{"compound": "Fm-3m BaS(100) on P41212 SiO2(001)", "method": "r²SCAN+rVV10", "minimum distance across the interface d_min [Å]": 2.09}
{"compound": "Co2Si(001) on top of orthorhombic BiVO4(010)", "method": "r²SCAN+rVV10", "remark": "this method failed a lab check: work of separation", "interfacial work of separation [J/m²]": 1.37}
{"compound": "amorphous SiO2/HfO2 interface modified by an oxide layer of 50 at.% Eu and 50 at.% Lu on a cation basis", "method": "r²SCAN", "remark": "a learned potential made the glass", "shift in threshold voltage [V]": -0.348, "increase in stack thickness [Å]": 2.57, "ΔE per cation vs. crystalline oxide [eV]": 0.013}
{"compound": "interface of Ge with Al0.25Ga0.75P0.6875Sb0.3125 on a (110) GaAs substrate", "method": "HSE06 + spin-orbit coupling", "valence band lineup (Ge measured from Al0.25Ga0.75P0.6875Sb0.3125) [eV]": 0.562, "calculated E_g(Ge) [eV]": 0.711, "calculated E_g(Al0.25Ga0.75P0.6875Sb0.3125) [eV]": 1.50}
{"compound": "Ag(111) on top of CaNb2O6(010), fit 2", "method": "r²SCAN+rVV10", "remark": "this method failed a lab check: work of separation", "interfacial work of separation [J/m²]": 0.660}
{"compound": "PrOI(001) on top of BaSnO3(100)", "method": "r²SCAN+rVV10", "interfacial work of separation [J/m²]": 0.376, "minimum distance across the interface d_min [Å]": 3.26, "interface dipole barrier [eV]": -0.991}
{"compound": "BL TcCl3", "method": "r²SCAN+rVV10", "work of adhesion [J/m²]": 0.234, "k_s [GPa/nm]": 11.7, "interlayer distance between facing atomic planes [Å]": 2.74}
{"compound": "bilayer with YOI on top of ZrNI", "method": "r²SCAN+rVV10", "interlayer binding energy per unit area [meV/Å^2]": 12.4, "interlayer spacing [Å]": 3.86, "interfacial dipole step ΔV [eV]": -0.0263}
{"compound": "CsICl2(01-12)/CuGaSe2(101) heterojunction", "method": "r²SCAN+rVV10 with HSE06 band edges", "valence band lineup (CsICl2 measured from CuGaSe2) [eV]": -0.953, "conduction band lineup (CsICl2 measured from CuGaSe2) [eV]": 0.889}
{"compound": "Ag(111) bonded to TaN-terminated Ta2N(10−11)", "method": "r²SCAN+rVV10", "interfacial work of separation [J/m²]": 1.93, "metal–substrate work of adhesion W_a (not exceeding 2σ_metal) [J/m²]": 1.93, "contact angle [degrees]": 55.9, "interfacial separation [Å]": 2.18}
{"compound": "P-3m1 SnSe2(0001) on C2/m Gd3BiO3(001)", "method": "r²SCAN+rVV10", "interfacial work of separation [J/m²]": 1.04, "minimum distance across the interface d_min [Å]": 2.97, "interface dipole barrier [eV]": 2.68}
{"compound": "Na3P(0001) on top of hexagonal MoTe2(0001)", "method": "r²SCAN+rVV10", "interfacial work of separation [J/m²]": 0.372, "minimum distance across the interface d_min [Å]": 3.17, "interface dipole barrier [eV]": -1.63}